First-principles data

Task: estimate the HSE06 hybrid DFT result for chalcopyrite magnesium germanium arsenide.
Answer: computed bandgap 1.57 eV